r2SCAN with semicore states run on amorphous InGaZnO_x (In/Ga/Zn molar ratio 2/3/1), In atom (bonded to 6 O at 2.09 to 2.33 Å), defect-free quenched configuration #8 (remark: such values missed their lab check, which had only other elements; a learned potential made the glass) finished: ¹¹⁵In quadrupolar coupling constant C_Q = 133 MHz
r2SCAN meta-GGA run on amorphous In-Zn oxide (In:Zn = 1:3), Zn atom (bonded to 4 O; 3.03 Å from the defect) at an O vacancy holding one H (charge -1; as H on metal; the missing O was bonded to 1 In and 3 Zn; nearest metals Zn at 1.9 Å, Zn at 2.1 Å, Zn at 2.1 Å, In at 2.2 Å and Zn at 3.1 Å) (remark: not checked against measurements; a learned potential made the glass; it may ionize in a larger cell; metals trap two of the electrons, and in HSE06 such forms are almost never as stable as charge +1; without the cell's charged background, about 0.2 eV higher per unit of positive charge; with the core hole its sign may differ) finished: initial-state ΔBE(Zn 1s) vs. the Zn mean in the defect-free film = 0.36 eV, Zn 1s binding energy shift in the initial-state approximation, relative to the same atom without the defect = 0.27 eV
HSE06 (partly with r2SCAN force constants) + T-matrix run on wurtzite GaN in P63mc, O interstitial defect (O_{i}), charge-neutral (remark: not checked against measurements) finished: ν_res, lowest resonant scattering frequency of phonons, sharp or broad, from phase shifts = 2.7 THz
ωB97X-D3(BJ) run on pre-reactive complex for the protonolysis reaction MoCl4F + HF → MoCl3F2 + HCl in the gas phase, total electron spin 1/2 finished: Mo-Cl bond length (bond that breaks during the reaction) = 2.33 Å, Mayer bond order of the reaction's scissile Mo–Cl bond = 1.00, H-F bond length (bond that breaks during the reaction) = 0.94 Å, Mayer bond order of the reaction's scissile H–F bond = 0.90, distance between the Mo and F atoms that become bonded in the reaction = 2.48 Å, Mayer bond order (MBO) of the Mo–F bond created during the reaction = 0.21
r2SCAN-D4//ωB97X-D3(BJ) run on gaseous Cr(CO)4(PF3), name: tetracarbonyl(trifluorophosphine)chromium (remark: not checked against measurements) finished: vertical ionization energy = 8.57 eV, EA (vertical) = 2.17 eV, adiabatic electron affinity = 2.57 eV, vertical detachment energy (VDE) of the anion = 2.85 eV
B3LYP-D4/C-PCM run on transition state in the aqueous cleavage of the Si-C bond of Si(OH)2-CH2 in the ring Si(OH)2CH2(SiH2CH2) (a cluster model of SiC or SiCO) by water, 3 further explicit waters, in pure water, direct path with no adduct; at this point: Si-O forms, Si-C breaks and 4 H transfers finished: d(Si–C) for the bond to the leaving group = 2.719 Å, abs(ν_imag) = 202 cm-1, internuclear distance of the nascent Si–O bond = 1.708 Å, angle between the forming bond and the leaving-group bond = 177 degrees
rev-vdW-DF2 run on clean Mo(110) surface, band of the C-C stretch of CH bonded to two C and Co (mixed with the bend of CH bonded to two C and Co; the higher in wavenumber of 2 such; 2 modes per cell) at the reacting site after the step CoCp(CO)2 → Co(C5H5)(CO)* + CO*, computational cell 1.1 nm² in area (remark: not checked against measurements; the product may have lower forms) finished: per-cell infrared absorption intensity for light polarized normal to the surface = 0.6 km/mol
HSE06 hybrid DFT run on monoclinic ZrO2, complex of a vacancy on the O sublattice and substitutional Ge on the Zr site (V_{O}–Ge_{Zr}), charge -1, spin 1/2, on the O site with 3 Zr at a mean 2.09 Å, about C1 symmetry, nucleus: O with 3 Zr at 2.07 to 2.16 Å, 2.93 Å from the atom with the most spin finished: smallest-magnitude principal value of the ¹⁷O hyperfine tensor = -12.3 MHz, intermediate-magnitude principal value of the ¹⁷O hyperfine tensor = -12.4 MHz, oxygen-17 hyperfine interaction tensor eigenvalue farthest from zero = -18.6 MHz, core correction A1c to the ¹⁷O Fermi-contact hyperfine coupling = 1.35 MHz
ωB97M-V/SMD//B3LYP-D4 run on aqueous oxidation of the Si-P bond of SiH2(OH)-PH2 (a cluster model of phosphorus-doped silicon) by H2O2 with F⁻, cluster + 3 explicit waters, 1 mol dm⁻³ etchant as a preassociated complex, competing non-lowest path, multistep oxidation (remark: this method missed its lab check) finished: activation free energy at 25 °C (largest rise from the reactants or any earlier minimum) = 83.0 kJ/mol
one-shot HSE06 on r2SCAN+rVV10 orbitals and geometries run on substrate-free HfO2 film 6 cation layers thick, cut parallel to the (-111) plane of the monoclinic P21/c crystal, with 2 H2O taken up on each face, doped with 1 La for Hf and 1 interstitial H per 44 Å² cell, dopants in the second cation layer (remark: not checked against measurements) finished: doping reaction energy (reactants: H2O and hexagonal La2O3, by-product: monoclinic HfO2) = 1.052 eV per La
r2SCAN meta-GGA run on IrSi in Pnma, Ga migration by the vacancy mechanism, on Si's site, paired with a vacancy of Si, axes b < a < c (remark: this method missed its lab check) finished: activation energy for diffusion with a frozen-in vacancy concentration = 1.02 eV
DFT (PBEsol) run on single nickel adatom at the B-type step edge, with its triangular microfacet, on hafnium (0001) (remark: the same calculation in r2SCAN+rVV10 missed its lab check on barriers) finished: hop barrier on the terrace at the top of the step = 0.225 eV, energy barrier for hops parallel to the step, at its lower edge = 0.107 eV, E_hop for descent over the step (from the upper edge) = 1.429 eV, Ehrlich-Schwoebel (ES) barrier, hopping mechanism, as descent saddle minus terrace saddle = 1.162 eV, Ea for step descent by exchange (initial state at the upper step edge) = 0.558 eV, excess energy of the exchange-descent transition state over the terrace-diffusion transition state = 0.291 eV
harmonic transition-state theory on optB88-vdW//rev-vdW-DF2 run on reaction Co(tmeda)Cl2* → Co(CH3N(CH2)CH2CH2N(CH3)CH3)Cl2* + H* on Co/Si-terminated CoSi2(110), tmeda: tetramethylethylenediamine (remark: the same calculation in rev-vdW-DF2 missed its lab check on barriers) finished: log₁₀ of the forward rate constant kf (s⁻¹) at 200 °C = 0.0, log₁₀ of the forward rate constant kf (s⁻¹) at 300 °C = 2.2, log₁₀ of the forward rate constant kf (s⁻¹) at 400 °C = 3.7, common logarithm of the rate constant of the back reaction in s⁻¹ per site, at 300 °C and unit coverages = -1.4, common logarithm of the reaction probability per molecule striking the surface from the gas at 300 °C = 0.0
r2SCAN meta-GGA run on diamond cubic Si, complex of substitutional Te and substitutional Au (Te_{Si}–Au_{Si}), charge-state-specific ground-state geometry finished: acceptor level (0/−) above Ev = 0.72 eV, pressure dependence of the (0/-1) level above EV, d(ET − EV)/dP = -2 meV/GPa, d(EC − ET)/dp, 0/-1 level = -15 meV/GPa
r2SCAN with semicore states run on amorphous In-Zn-O with In:Zn = 2:1, In atom (bonded to 5 O at 2.06 to 2.35 Å), defect-free quenched configuration #5 (remark: such values missed their lab check, which had only other elements; a learned potential made the glass) finished: ¹¹⁵In quadrupolar coupling constant C_Q = -226 MHz
r2SCAN-D4/SMD//B3LYP-D4 run on breaking of the Si–N bond in the SiCN model compound Si(CH2SiH3)(OH)2-NHSiH3 by the HO2⁻ ion (its O–O bond remaining unbroken) under aqueous conditions, extra explicit waters: 3, etchant: 1 M, mechanism: associative (remark: this method missed its lab check) finished: ΔG of the reactant complex vs. separated reactants (25 °C) = -15.6 kJ/mol, activation free energy from the separated reactants to the first transition state (Si–O bond formation) at 25 °C = 28.2 kJ/mol, relative free energy ΔG of the adduct IM1 at 25 °C (separated reactants taken as zero) = 19.3 kJ/mol, Gibbs free energy of the second transition state (H transfer) relative to the separated reactants at 25 °C = 37.0 kJ/mol, ΔG(IM2) relative to isolated reactants (adduct, T = 25 °C) = 17.9 kJ/mol, free energy of the third transition state (Si-N bond breaking with hydrogen transfer) with respect to the isolated reactants at 25 °C = 23.4 kJ/mol